First-principles data

| formula | symmetry | theory | volume per atom [Å^3/atom] |
|---|---|---|---|
| strontium antimonide SrSb3 | C2/m | r2SCAN+rVV10 | 32.1 |